Calculated properties

| crystal | system | method | remark | Fermi level above the 4H-SiC VBM at which charge states +1 and -1 have equal formation energy [eV] |
|---|---|---|---|---|
| C on Si's site with added F near the interface of SiO2 on the polar faces of 4H-SiC | 5.8 Å into the 4H-SiC from interface 1, the Si face, (0001), of 4H-SiC against SiO2 | r²SCAN | one site in one model; the same calculation in HSE06 missed its lab check | 1.38 |
| vacancy on the Si site near the Al₂O₃-on-4H-SiC(0001) interface | distance 5.9 Å into the 4H-SiC layer from interface 1, 4H-SiC Si-face (0001) / Al₂O₃, site with 4 bonds to C | TASK | one site in one model; a metastable level in HSE06; the defect moves or rebonds away from this site; the same calculation in HSE06 missed its lab check | 1.42 |